DFT results

Crystal & Space group & System & Functional & Remark & Result \\
\hline
Cs2SrCdSb2 & P-4m2 & - & PBEsol & - & elastic tensor component C$_{13}$ 11.71 GPa; elastic tensor component C$_{33}$ 27.60 GPa; elastic tensor component C$_{44}$ 6.17 GPa; ν$_{VRH}$ 0.285; polycrystalline P-wave velocity 2.527 km/s; polycrystalline shear wave velocity 1.386 km/s \\
Ag$_3$CoTi$_4$ & P4/mmm & - & PBEsol & doubtful: it relaxed to a cell whose proportions differ from the given one's by over 8% & elastic tensor component C$_{13}$ 120.6 GPa; elastic tensor component C$_{33}$ 192.5 GPa; elastic tensor component C$_{44}$ 62.89 GPa; largest single-site spin moment (m$_{max}$) 0.169 Bohr magnetons; ν$_{VRH}$ 0.382; polycrystalline P-wave velocity 4.785 km/s \\
Ag$_2$LuMg & P4/mmm & - & PBEsol & - & elastic tensor component C$_{13}$ 64.77 GPa; elastic tensor component C$_{33}$ 105.7 GPa; elastic tensor component C$_{44}$ 41.35 GPa; ν$_{VRH}$ 0.322; polycrystalline P-wave velocity 3.627 km/s; polycrystalline shear wave velocity 1.857 km/s \\
BeCdGeO4 & I-4 & - & r2SCAN & - & elastic tensor component C$_{13}$ 82.71 GPa; elastic tensor component C$_{33}$ 108.2 GPa; elastic tensor component C$_{44}$ 56.05 GPa; ν$_{VRH}$ 0.306; polycrystalline P-wave velocity 5.822 km/s; polycrystalline shear wave velocity 3.075 km/s \\
Mn2Co3Si & P63/mmc & - & r2SCAN & - & elastic tensor component C$_{13}$ 85.52 GPa; elastic tensor component C$_{33}$ 319.3 GPa; elastic tensor component C$_{44}$ 64.62 GPa; largest single-site spin moment (m$_{max}$) 3.761 Bohr magnetons; ν$_{VRH}$ 0.283; polycrystalline P-wave velocity 6.254 km/s \\
SnTi$_7$ & I4/mmm & - & r2SCAN & doubtful & elastic tensor component C$_{13}$ 87.52 GPa; elastic tensor component C$_{33}$ 149.7 GPa; elastic tensor component C$_{44}$ 60.99 GPa; largest single-site spin moment (m$_{max}$) 1.252 Bohr magnetons; ν$_{VRH}$ 0.336; polycrystalline P-wave velocity 5.521 km/s \\
InScTe$_2$ & R$\bar{3}$m & - & r2SCAN & - & elastic tensor component C$_{13}$ 21.18 GPa; elastic tensor component C$_{33}$ 55.64 GPa; elastic tensor component C$_{44}$ 28.83 GPa; ν$_{VRH}$ 0.226; polycrystalline P-wave velocity 3.402 km/s; polycrystalline shear wave velocity 2.023 km/s \\
Ca2CoPt3 & R-3m & - & PBEsol & not the ground state & elastic tensor component C$_{13}$ 76.34 GPa; elastic tensor component C$_{33}$ 229.3 GPa; elastic tensor component C$_{44}$ 45.84 GPa; largest single-site spin moment (m$_{max}$) 1.448 Bohr magnetons; ν$_{VRH}$ 0.292; polycrystalline P-wave velocity 4.271 km/s \\
ClNdO$_4$Sb$_2$ & P4/mmm & - & PBEsol & - & elastic tensor component C$_{13}$ 41.37 GPa; elastic tensor component C$_{33}$ 101.7 GPa; elastic tensor component C$_{44}$ 23.96 GPa; largest single-site spin moment (m$_{max}$) 2.784 Bohr magnetons; ν$_{VRH}$ 0.290; polycrystalline P-wave velocity 4.660 km/s \\
chalcopyrite BeGeN$_2$ & - & - & PBEsol & - & elastic tensor component C$_{13}$ 140.0 GPa; elastic tensor component C$_{33}$ 343.7 GPa; elastic tensor component C$_{44}$ 196.6 GPa; ν$_{VRH}$ 0.210; polycrystalline P-wave velocity 8.951 km/s; polycrystalline shear wave velocity 5.422 km/s \\
molybdenum disulfide (MoS$_2$) & R$\bar{3}$m & - & GFN1-xTB (tight binding) & doubtful: it relaxed to a cell whose proportions differ from the given one's by over 8% & elastic tensor component C$_{13}$ 19.10 GPa; elastic tensor component C$_{33}$ 74.60 GPa; elastic tensor component C$_{44}$ 2.65 GPa; ν$_{VRH}$ 0.361 \\
Al$_2$LiNaSe$_4$ & I$\bar{4}$2m & on the lattice of LiAgAl2Se4 & r2SCAN & - & elastic tensor component C$_{13}$ 38.59 GPa; elastic tensor component C$_{33}$ 65.08 GPa; elastic tensor component C$_{44}$ 5.54 GPa; ν$_{VRH}$ 0.397; polycrystalline P-wave velocity 4.312 km/s; polycrystalline shear wave velocity 1.781 km/s \\